Relaxed structures from a DFT study of interstitial Ni at the Frank partial of vacancy type in Si (Fd-3m)

They can include metastable forms and reference structures, such as a clean host or a free molecule. Learned potentials proposed many of the starting structures, and made any amorphous part.

The defect in the dipole's cell (NiSi616), relaxed in r2SCAN:
617
Lattice="21.269 -20.057 -2.2998 19.0102 20.057 1.6686 0 0 15.3992" pbc="T T T"
Si 31.863 -7.06 -0.554
Si 34.041 -6.059 -0.588
Si 34.053 -3.666 -0.612
Si 29.563 -3.158 -0.604
Si 36.283 -2.792 -0.618
Si 22.995 -13.384 -0.36
Si 23.026 -11.032 -0.365
Si 29.715 -10.599 -0.447
Si 25.254 -10.161 -0.394
Si 25.287 -7.803 -0.395
Si 20.738 -7.297 -0.357
Si 27.476 -6.805 -0.433
Si 20.733 -4.99 -0.353
Si 27.5 -4.432 -0.419
Si 22.934 -4.214 -0.361
Si 18.604 -1.135 -0.369
Si 18.435 -17.278 -0.335
Si 20.709 -16.523 -0.345
Si 20.739 -14.173 -0.339
Si 16.175 -13.326 -0.299
Si 16.196 -10.961 -0.293
Si 18.479 -10.342 -0.328
Si 18.498 -8.023 -0.336
Si 14.021 -6.88 -0.294
Si 14.039 -4.546 -0.33
Si 16.345 -4.169 -0.345
Si 22.773 -1.933 -0.292
Si 11.759 -9.712 -0.194
Si 11.731 -7.324 -0.163
Si 24.891 -1.124 -0.219
Si 7.36 -6.048 -0.084
Si 24.779 1.138 -0.112
Si 27.026 1.465 -0.129
Si 7.394 -3.631 -0.042
Si 9.664 -2.884 -0.047
Si 2.821 -0.379 0.044
Si 7.315 0.44 0.131
Si 9.55 -0.348 0.241
Ni 29.166 1.426 0.625
Si 33.049 -0.473 1.207
Si 30.781 0.06 1.16
Si 30.727 -3.895 1.331
Si 32.93 -2.901 1.321
Si 13.184 -1.368 1.274
Si 39.705 -0.379 1.306
Si 37.458 0.394 1.284
Si 30.723 -6.326 1.371
Si 15.462 -1.138 1.431
Si 30.536 3.025 1.434
Si 32.85 3.638 1.368
Si 32.909 6.065 1.413
Si 26.369 -13.256 1.537
Si 26.397 -10.88 1.525
Si 28.579 -9.883 1.485
Si 28.615 -7.494 1.479
Si 24.132 -7.126 1.538
Si 26.332 -3.829 1.531
Si 15.434 1.127 1.529
Si 28.547 7.368 1.492
Si 28.519 9.752 1.518
Si 21.86 -17.286 1.577
Si 24.119 -16.488 1.57
Si 17.315 -14.126 1.615
Si 24.141 -14.125 1.562
Si 19.593 -13.422 1.59
Si 19.624 -11.082 1.591
Si 21.878 -10.311 1.565
Si 15.112 -10.089 1.64
Si 21.903 -7.977 1.563
Si 15.111 -7.746 1.626
Si 17.4 -7.239 1.591
Si 17.423 -4.941 1.58
Si 24.14 -4.794 1.552
Si 19.642 -4.223 1.575
Si 12.969 -3.654 1.593
Si 19.619 -1.918 1.565
Si 21.763 -1.146 1.625
Si 17.542 1.949 1.603
Si 26.246 4.574 1.631
Si 26.261 6.909 1.607
Si 21.8 10.362 1.648
Si 24.081 10.986 1.613
Si 24.095 13.347 1.624
Si 12.84 -10.638 1.713
Si 26.178 -1.515 1.678
Si 21.7 1.154 1.68
Si 17.358 4.227 1.677
Si 23.943 4.199 1.652
Si 12.775 4.419 1.738
Si 19.557 5.007 1.666
Si 19.547 7.314 1.674
Si 14.992 7.805 1.713
Si 21.785 8.043 1.652
Si 15.025 10.164 1.715
Si 17.252 11.042 1.685
Si 17.282 13.394 1.684
Si 19.537 14.188 1.662
Si 19.566 16.538 1.67
Si 21.838 17.294 1.661
Si 8.414 -6.991 1.825
Si 10.659 -6.367 1.787
Si 10.664 -3.948 1.836
Si 23.838 1.931 1.803
Si 12.802 6.796 1.754
Si 10.567 10.593 1.768
Si 3.978 -3.548 1.911
Si 6.249 -2.799 1.899
Si 3.994 2.802 1.945
Si 10.693 3.144 1.933
Si 6.23 3.661 1.935
Si 6.24 6.055 1.91
Si 8.419 7.054 1.877
Si 6.197 -0.386 2.03
Si 27.849 0.181 2.032
Si 3.96 0.409 1.98
Si 10.569 0.679 2.223
Si 29.737 -0.831 3.066
Si 12.608 -0.119 3.141
Si 36.288 -2.793 3.234
Si 36.335 -0.398 3.205
Si 34.104 0.397 3.169
Si 31.863 -7.06 3.298
Si 34.043 -6.063 3.269
Si 34.059 -3.672 3.251
Si 29.592 -3.243 3.293
Si 34.019 2.812 3.273
Si 36.292 3.566 3.262
Si 29.715 -10.599 3.404
Si 27.473 -6.815 3.418
Si 27.496 -4.447 3.439
Si 16.459 -1.9 3.377
Si 14.225 1.583 3.448
Si 29.604 4.063 3.387
Si 29.613 6.454 3.417
Si 31.868 7.032 3.353
Si 18.435 -17.278 3.513
Si 20.709 -16.523 3.505
Si 20.739 -14.173 3.51
Si 22.995 -13.385 3.489
Si 16.184 -13.321 3.549
Si 23.026 -11.033 3.485
Si 18.482 -10.338 3.521
Si 25.254 -10.165 3.456
Si 18.502 -8.019 3.513
Si 25.285 -7.808 3.456
Si 20.742 -7.292 3.492
Si 20.738 -4.984 3.495
Si 14.039 -4.545 3.52
Si 16.345 -4.168 3.504
Si 22.941 -4.206 3.484
Si 22.804 -1.922 3.539
Si 18.602 -1.136 3.479
Si 18.545 1.164 3.532
Si 25.174 7.78 3.538
Si 25.171 10.124 3.529
Si 27.444 10.68 3.463
Si 16.2 -10.958 3.556
Si 14.021 -6.879 3.556
Si 24.924 -1.102 3.591
Si 20.686 1.938 3.594
Si 27.314 3.697 3.57
Si 13.974 3.867 3.638
Si 20.651 4.244 3.586
Si 16.163 4.819 3.612
Si 22.867 4.967 3.58
Si 16.159 7.146 3.63
Si 22.886 7.265 3.574
Si 18.385 7.996 3.603
Si 18.403 10.328 3.605
Si 13.883 10.881 3.646
Si 20.656 11.101 3.578
Si 13.911 13.257 3.637
Si 20.683 13.44 3.582
Si 16.137 14.135 3.612
Si 22.96 14.146 3.557
Si 16.159 16.498 3.606
Si 18.416 17.301 3.598
Si 11.76 -9.709 3.656
Si 11.732 -7.322 3.687
Si 24.878 1.161 3.722
Si 11.667 7.49 3.691
Si 11.704 9.879 3.687
Si 7.359 -6.048 3.766
Si 7.394 -3.631 3.807
Si 9.664 -2.884 3.802
Si 9.56 6.322 3.801
Si 2.821 -0.378 3.893
Si 0.574 0.394 3.871
Si 27.161 1.4 3.879
Si 7.366 2.876 3.863
Si 9.548 3.891 3.851
Si 7.314 0.441 3.98
Si 9.549 -0.347 4.091
Si 30.762 0.336 4.948
Si 13.182 -1.367 5.123
Si 32.989 -0.442 5.063
Si 37.467 0.394 5.14
Si 30.733 -6.352 5.241
Si 30.754 -3.937 5.208
Si 32.921 -2.883 5.169
Si 39.711 -0.379 5.16
Si 30.615 2.911 5.22
Si 32.885 3.653 5.218
Si 28.578 -9.885 5.338
Si 28.615 -7.498 5.333
Si 15.46 -1.137 5.279
Si 32.919 6.076 5.259
Si 21.86 -17.286 5.427
Si 24.119 -16.488 5.42
Si 24.14 -14.125 5.412
Si 19.595 -13.422 5.44
Si 26.369 -13.257 5.388
Si 19.623 -11.083 5.441
Si 26.397 -10.881 5.376
Si 21.877 -10.314 5.415
Si 21.899 -7.981 5.413
Si 17.399 -7.24 5.44
Si 24.125 -7.136 5.389
Si 17.423 -4.942 5.429
Si 24.125 -4.807 5.403
Si 19.642 -4.224 5.422
Si 26.313 -3.858 5.385
Si 12.969 -3.654 5.443
Si 19.63 -1.918 5.405
Si 15.432 1.128 5.378
Si 28.544 7.386 5.356
Si 28.517 9.764 5.378
Si 17.318 -14.124 5.466
Si 15.11 -10.094 5.489
Si 15.109 -7.749 5.475
Si 26.089 -1.565 5.546
Si 21.777 -1.147 5.459
Si 21.714 1.153 5.519
Si 17.54 1.95 5.452
Si 17.358 4.228 5.526
Si 23.942 4.192 5.505
Si 26.242 4.583 5.487
Si 19.557 5.008 5.514
Si 26.26 6.916 5.46
Si 19.547 7.314 5.523
Si 21.784 8.044 5.502
Si 21.799 10.362 5.498
Si 17.251 11.042 5.535
Si 24.08 10.985 5.462
Si 24.095 13.347 5.473
Si 17.282 13.394 5.533
Si 19.536 14.189 5.512
Si 19.565 16.539 5.52
Si 21.838 17.296 5.511
Si 12.836 -10.644 5.562
Si 10.659 -6.365 5.637
Si 23.858 1.919 5.62
Si 12.774 4.419 5.587
Si 12.802 6.796 5.603
Si 14.992 7.805 5.563
Si 15.024 10.164 5.566
Si 10.567 10.594 5.619
Si 8.413 -6.987 5.677
Si 10.665 -3.947 5.685
Si 6.249 -2.798 5.749
Si 8.419 7.054 5.728
Si 3.978 -3.546 5.76
Si 3.959 0.41 5.831
Si 3.994 2.802 5.795
Si 10.693 3.145 5.782
Si 6.23 3.661 5.785
Si 6.24 6.055 5.76
Si 6.197 -0.386 5.88
Si 27.701 0.142 5.864
Si 10.569 0.679 6.072
Si 29.726 -0.672 6.81
Si 12.609 -0.12 6.992
Si 34.096 0.4 7.007
Si 34.043 -6.056 7.118
Si 34.055 -3.66 7.097
Si 29.595 -3.146 7.099
Si 36.287 -2.792 7.084
Si 36.329 -0.397 7.053
Si 34.03 2.817 7.126
Si 36.299 3.568 7.115
Si 31.871 -7.073 7.16
Si 16.462 -1.9 7.221
Si 29.62 3.974 7.188
Si 29.622 6.398 7.239
Si 31.866 7.023 7.2
Si 22.996 -13.383 7.34
Si 23.028 -11.031 7.335
Si 29.716 -10.601 7.256
Si 25.257 -10.159 7.306
Si 25.29 -7.799 7.306
Si 20.737 -7.297 7.342
Si 27.481 -6.796 7.268
Si 20.73 -4.991 7.346
Si 27.512 -4.418 7.283
Si 22.929 -4.214 7.336
Si 18.606 -1.136 7.319
Si 14.225 1.583 7.298
Si 27.442 10.686 7.317
Si 18.438 -17.277 7.365
Si 20.711 -16.523 7.356
Si 20.74 -14.172 7.361
Si 16.183 -13.323 7.399
Si 16.198 -10.96 7.406
Si 18.48 -10.341 7.371
Si 18.498 -8.022 7.363
Si 14.02 -6.88 7.405
Si 14.039 -4.546 7.369
Si 16.345 -4.169 7.353
Si 22.761 -1.933 7.398
Si 18.55 1.163 7.376
Si 20.692 1.937 7.434
Si 27.315 3.681 7.408
Si 20.649 4.243 7.435
Si 22.864 4.966 7.428
Si 22.885 7.264 7.423
Si 25.171 7.782 7.388
Si 25.17 10.126 7.38
Si 20.655 11.102 7.427
Si 20.683 13.441 7.432
Si 22.958 14.148 7.405
Si 18.417 17.301 7.449
Si 11.76 -9.713 7.505
Si 11.73 -7.325 7.536
Si 24.869 -1.111 7.462
Si 13.974 3.867 7.487
Si 16.161 4.819 7.461
Si 16.158 7.146 7.48
Si 11.667 7.489 7.542
Si 18.383 7.997 7.452
Si 11.704 9.878 7.539
Si 18.402 10.329 7.455
Si 13.884 10.879 7.499
Si 13.914 13.254 7.491
Si 16.138 14.134 7.463
Si 16.161 16.497 7.459
Si 7.358 -6.044 7.616
Si 24.838 1.154 7.573
Si 7.394 -3.628 7.658
Si 9.664 -2.883 7.652
Si 2.823 -0.379 7.745
Si 0.577 0.394 7.724
Si 27.115 1.39 7.723
Si 7.366 2.876 7.714
Si 9.548 3.891 7.701
Si 9.56 6.321 7.652
Si 7.314 0.441 7.831
Si 9.55 -0.347 7.941
Si 30.737 0.36 8.788
Si 32.971 -0.43 8.901
Si 30.736 -3.89 9.031
Si 32.915 -2.869 9.015
Si 13.188 -1.368 8.973
Si 39.707 -0.379 9.009
Si 37.461 0.395 8.989
Si 30.724 -6.323 9.076
Si 15.467 -1.138 9.128
Si 30.615 2.906 9.072
Si 32.885 3.653 9.067
Si 32.919 6.074 9.109
Si 26.369 -13.255 9.238
Si 26.397 -10.879 9.226
Si 28.578 -9.881 9.186
Si 28.617 -7.491 9.18
Si 24.124 -7.136 9.238
Si 26.312 -3.858 9.229
Si 15.436 1.127 9.226
Si 28.552 7.356 9.188
Si 28.521 9.746 9.218
Si 21.86 -17.285 9.279
Si 24.119 -16.487 9.27
Si 17.316 -14.125 9.316
Si 24.141 -14.124 9.262
Si 19.593 -13.423 9.29
Si 19.622 -11.084 9.291
Si 21.876 -10.315 9.264
Si 15.108 -10.095 9.339
Si 21.897 -7.982 9.262
Si 15.107 -7.751 9.325
Si 17.397 -7.242 9.291
Si 17.419 -4.944 9.279
Si 24.123 -4.808 9.251
Si 19.636 -4.226 9.273
Si 12.97 -3.654 9.293
Si 19.607 -1.92 9.259
Si 21.747 -1.147 9.315
Si 17.544 1.948 9.298
Si 26.245 4.577 9.326
Si 26.261 6.912 9.303
Si 21.781 8.044 9.349
Si 21.798 10.363 9.346
Si 24.077 10.994 9.308
Si 24.093 13.353 9.321
Si 12.835 -10.646 9.412
Si 26.072 -1.569 9.394
Si 21.696 1.153 9.371
Si 17.356 4.226 9.374
Si 23.941 4.191 9.351
Si 12.775 4.419 9.438
Si 19.553 5.007 9.361
Si 19.545 7.314 9.371
Si 14.992 7.804 9.414
Si 15.025 10.163 9.417
Si 17.252 11.042 9.386
Si 17.283 13.394 9.385
Si 19.537 14.188 9.363
Si 19.566 16.538 9.371
Si 21.839 17.295 9.362
Si 8.415 -6.99 9.522
Si 10.66 -6.366 9.486
Si 10.665 -3.947 9.535
Si 23.836 1.92 9.474
Si 12.803 6.796 9.454
Si 10.571 10.585 9.476
Si 3.979 -3.548 9.611
Si 6.249 -2.798 9.6
Si 3.994 2.802 9.645
Si 10.694 3.144 9.632
Si 6.23 3.661 9.636
Si 6.24 6.054 9.611
Si 8.419 7.052 9.579
Si 6.198 -0.386 9.73
Si 27.69 0.135 9.692
Si 3.961 0.41 9.681
Si 10.571 0.679 9.922
Si 29.713 -0.669 10.651
Si 12.612 -0.12 10.84
Si 34.048 -3.655 10.945
Si 29.589 -3.14 10.947
Si 36.282 -2.79 10.933
Si 36.317 -0.396 10.9
Si 34.079 0.401 10.853
Si 31.863 -7.056 10.998
Si 34.039 -6.051 10.965
Si 34.027 2.817 10.976
Si 36.297 3.567 10.964
Si 29.618 3.977 11.037
Si 31.865 7.022 11.05
Si 29.716 -10.598 11.104
Si 27.481 -6.795 11.116
Si 27.51 -4.416 11.129
Si 16.46 -1.9 11.077
Si 14.228 1.582 11.147
Si 29.621 6.398 11.089
Si 18.433 -17.277 11.217
Si 20.708 -16.523 11.207
Si 20.738 -14.173 11.211
Si 22.995 -13.383 11.19
Si 16.18 -13.324 11.25
Si 23.027 -11.031 11.185
Si 18.478 -10.342 11.221
Si 25.256 -10.158 11.156
Si 18.496 -8.024 11.213
Si 25.29 -7.799 11.155
Si 20.735 -7.299 11.191
Si 20.728 -4.992 11.195
Si 14.039 -4.546 11.22
Si 16.345 -4.169 11.204
Si 22.927 -4.215 11.184
Si 22.745 -1.936 11.245
Si 18.603 -1.136 11.18
Si 18.544 1.163 11.229
Si 25.165 7.798 11.222
Si 25.167 10.136 11.221
Si 27.444 10.681 11.157
Si 16.196 -10.961 11.256
Si 14.021 -6.88 11.256
Si 24.849 -1.113 11.305
Si 20.683 1.938 11.287
Si 27.311 3.688 11.25
Si 13.975 3.866 11.337
Si 20.644 4.244 11.281
Si 16.163 4.817 11.311
Si 22.857 4.968 11.271
Si 16.16 7.144 11.33
Si 22.882 7.267 11.269
Si 18.384 7.995 11.303
Si 18.404 10.328 11.305
Si 13.885 10.882 11.348
Si 20.656 11.102 11.278
Si 13.913 13.259 11.34
Si 20.683 13.44 11.282
Si 16.139 14.135 11.314
Si 22.96 14.146 11.257
Si 16.159 16.499 11.309
Si 18.416 17.301 11.299
Si 11.76 -9.712 11.355
Si 11.731 -7.324 11.386
Si 24.827 1.152 11.419
Si 11.669 7.486 11.394
Si 11.708 9.873 11.393
Si 7.36 -6.048 11.465
Si 7.394 -3.631 11.507
Si 9.665 -2.884 11.502
Si 27.104 1.395 11.538
Si 9.561 6.32 11.502
Si 2.822 -0.379 11.594
Si 0.576 0.394 11.572
Si 7.367 2.876 11.564
Si 9.549 3.89 11.551
Si 7.316 0.44 11.681
Si 9.551 -0.348 11.79
Si 30.721 0.358 12.642
Si 32.958 -0.433 12.75
Si 13.185 -1.367 12.824
Si 37.46 0.395 12.833
Si 30.723 -6.323 12.924
Si 30.729 -3.891 12.882
Si 32.91 -2.871 12.867
Si 39.706 -0.379 12.856
Si 30.611 2.908 12.925
Si 32.881 3.652 12.916
Si 28.578 -9.881 13.034
Si 28.616 -7.491 13.029
Si 15.463 -1.138 12.981
Si 32.916 6.073 12.959
Si 28.546 7.371 13.03
Si 21.86 -17.286 13.127
Si 24.119 -16.487 13.119
Si 24.14 -14.124 13.111
Si 19.591 -13.424 13.141
Si 26.369 -13.255 13.087
Si 19.621 -11.085 13.141
Si 26.397 -10.879 13.075
Si 21.875 -10.316 13.114
Si 21.896 -7.983 13.112
Si 17.398 -7.241 13.141
Si 24.123 -7.138 13.087
Si 17.422 -4.943 13.13
Si 24.121 -4.81 13.1
Si 19.64 -4.225 13.125
Si 26.309 -3.864 13.076
Si 12.969 -3.654 13.143
Si 19.619 -1.918 13.116
Si 15.435 1.127 13.078
Si 26.22 4.625 13.138
Si 26.251 6.946 13.137
Si 28.52 9.755 13.064
Si 17.312 -14.126 13.168
Si 15.108 -10.095 13.189
Si 15.108 -7.75 13.175
Si 26.049 -1.577 13.231
Si 21.763 -1.146 13.177
Si 21.695 1.155 13.221
Si 17.543 1.949 13.153
Si 17.358 4.227 13.226
Si 23.931 4.198 13.196
Si 19.556 5.007 13.214
Si 19.547 7.314 13.223
Si 21.784 8.044 13.2
Si 21.8 10.362 13.197
Si 17.253 11.041 13.236
Si 24.08 10.986 13.162
Si 24.095 13.347 13.173
Si 17.283 13.394 13.234
Si 19.538 14.188 13.213
Si 19.566 16.538 13.22
Si 21.839 17.295 13.212
Si 12.834 -10.646 13.262
Si 10.66 -6.367 13.336
Si 23.834 1.926 13.323
Si 12.776 4.417 13.288
Si 12.804 6.793 13.305
Si 14.993 7.803 13.263
Si 15.026 10.162 13.266
Si 10.567 10.595 13.32
Si 8.414 -6.991 13.373
Si 10.665 -3.948 13.385
Si 6.249 -2.799 13.449
Si 8.419 7.054 13.428
Si 3.979 -3.549 13.461
Si 27.655 0.131 13.491
Si 3.961 0.409 13.531
Si 3.995 2.803 13.495
Si 10.694 3.143 13.482
Si 6.231 3.661 13.485
Si 6.24 6.055 13.46
Si 6.198 -0.387 13.579
Si 10.57 0.679 13.773
Si 29.673 -0.69 14.49
Si 36.322 -0.396 14.744
Si 12.609 -0.12 14.691
Si 34.087 0.402 14.688
Si 34.014 2.814 14.829
Si 36.288 3.566 14.818
Si 16.461 -1.899 14.927
Si 29.592 3.998 14.871
Si 29.612 6.42 14.933
Si 31.863 7.02 14.901
Si 14.226 1.582 14.998
Si 27.444 10.679 15.009
Si 18.548 1.164 15.082
Si 20.69 1.939 15.142
Si 27.271 3.746 15.051
Si 20.649 4.244 15.136
Si 22.864 4.969 15.127
Si 22.885 7.267 15.121
Si 25.172 7.782 15.087
Si 25.171 10.125 15.079
Si 20.657 11.101 15.128
Si 20.684 13.44 15.132
Si 22.96 14.145 15.107
Si 18.416 17.301 15.148
Si 13.975 3.866 15.188
Si 16.163 4.818 15.162
Si 16.16 7.145 15.18
Si 11.667 7.489 15.241
Si 18.385 7.996 15.153
Si 11.705 9.878 15.237
Si 18.404 10.328 15.155
Si 13.884 10.881 15.195
Si 13.912 13.257 15.184
Si 16.138 14.135 15.162
Si 16.159 16.499 15.156
Si 0.574 0.394 15.42
Si 7.366 2.876 15.413
Si 9.549 3.891 15.4
Si 9.56 6.321 15.351
